First-principles data

rhombohedral SnBiSe$_{3}$ (space group R-3), -0.8% biaxial strain parallel to (0001); r²SCAN+rVV10; calculated smallest valence-to-conduction band gap at the same k-point: 0.438 eV
monoclinic Hg$_{2}$Be$_{3}$Se$_{3}$Te$_{2}$ (space group Cm), uniaxial strain ε = +2% along [010]; evGW0@r²SCAN; calculated smallest valence-to-conduction band gap at the same k-point: 1.719 eV
HgCdSeTe (space group P3m1), -1.2% uniaxial strain along [1-100]; HSE; calculated smallest valence-to-conduction band gap at the same k-point: 0.161 eV
tetragonal Zr$_{4}$N$_{2}$O$_{5}$ (space group I4cm); HSE; calculated smallest valence-to-conduction band gap at the same k-point: 3.768 eV
trigonal SnO$_{2}$ (space group P-3m1); rev-vdW-DF2; calculated smallest valence-to-conduction band gap at the same k-point: 1.718 eV [expt.: SnO2 (P42/mnm): band gap 3.5 eV (approximate)]
trigonal In$_{5}$GaSb$_{5}$As (space group P3m1), +1.5% biaxial strain parallel to (0001); HSE; calculated smallest valence-to-conduction band gap at the same k-point: 0.161 eV
monoclinic H$_{4}$In$_{4}$Li$_{3}$Rb (space group Pm); WC; calculated smallest valence-to-conduction band gap at the same k-point: 0.268 eV
tetragonal In$_{2}$BAl$_{2}$P$_{5}$ (space group I-4m2); GW (G₀W₀@r²SCAN); calculated smallest valence-to-conduction band gap at the same k-point: 1.539 eV
monoclinic Pb$_{2}$Hf$_{2}$ZrO$_{8}$ (space group C2/m), at 10 gigapascals; GGA-PBEsol; calculated smallest valence-to-conduction band gap at the same k-point: 3.152 eV
monoclinic Si$_{2}$GeC$_{3}$ (space group Cm), +1.6% biaxial strain in (100), no Poisson relaxation; HSE; calculated smallest valence-to-conduction band gap at the same k-point: 2.602 eV
monoclinic ZnWO$_{4}$; HSE12; calculated smallest valence-to-conduction band gap at the same k-point: 4.947 eV
trigonal SrCaCu$_{2}$As$_{2}$ (space group P-3m1), uniaxial strain ε = -0.75% along [0001]; HSE; calculated smallest valence-to-conduction band gap at the same k-point: 1.085 eV